{"formula": "Y2Pt4InGe3", "sg": "C222", "case": "Sn substituting for Ge (8-fold site), 1 in 9", "xc": "PET-MAD-S 1.6 (machine-learned potential)", "energy of substitution [eV]": -0.16}
{"formula": "(11-20)-oriented ZrNb3CN3 surface", "sg": "P3m1", "case": "7.6 Å slab", "xc": "r2SCAN+SOC", "remark": "doubtful: it includes the strain energy of another functional's geometry", "surface energy [J/m^2]": 2.80}
{"formula": "VMnIr2", "sg": "P4/mmm", "case": "neutral Mn vacancy, 32-atom host supercell", "xc": "DFT (r2SCAN)", "remark": "doubtful: the cell, or its vacuum, may be too small for this result", "largest single-site spin moment (m_max) [μB]": 3.448}
{"formula": "θ-MnN", "sg": "I4/mmm", "case": "Sb substituting for Mn, 1 in 16", "xc": "r2SCAN-L", "N(E) within ~0.4 eV of E_F [states/eV per atom]": 0.370, "spin polarization ratio near the Fermi energy [%]": 3.26, "net μ_spin per cell [μB]": 3.382, "largest single-site spin moment (m_max) [μB]": 3.607}
{"formula": "Ge3SSeTe", "sg": "Cm", "case": "P on the Se site, 1 out of 4", "xc": "DFT (PBEsol)", "a [Å]": 7.030, "unit cell dimension b [Å]": 3.882, "c lattice constant [Å]": 9.588, "mean dopant–neighbour distance over the 6 closest atoms [Å]": 2.649, "change in average atomic volume [%]": -2.603}
{"formula": "Mn2Fe5Co", "sg": "P3m1", "case": "Zn substituting for Mn (next to 6 Fe and 6 Mn), 12.5% Zn", "xc": "DFT (r2SCAN)", "a [Å]": 2.596, "c lattice constant [Å]": 17.23, "change in average atomic volume [%]": 25.87}
{"formula": "RbTlI2", "sg": "R3m", "xc": "DFT (r2SCAN)", "volume per atom [Å^3/atom]": 47.3}
{"formula": "(010)-oriented Cs2SrZn2Se4 surface", "sg": "C2/m", "case": "8.5 Å slab", "xc": "MACE-MPA-0+D3(BJ) (machine-learned potential)", "surface energy [J/m^2]": 0.58}
{"formula": "Cd3HgO4", "sg": "Pmn21", "xc": "DFT (PBEsol)", "formation energy from the elements [eV/atom]": -0.82}
{"formula": "SnGe5Te6", "sg": "Cm", "case": "neutral Te interstitial, 36-atom cell", "xc": "r2SCAN-L", "computed energy gap between occupied and unoccupied states [eV]": 0.170}
{"formula": "MnHfF6", "sg": "Fm-3m", "case": "Ta substituting for Hf, 1 in 4", "xc": "r2SCAN50", "net μ_spin per cell [μB]": 21, "largest single-site spin moment (m_max) [μB]": 4.714}
{"formula": "CaMgZn2Al2", "sg": "P-3m1", "case": "Hg on the Zn site, 1 out of 12", "xc": "mBEEF", "remark": "doubtful: it includes the strain energy of another functional's geometry", "energy of substitution [eV]": -0.40}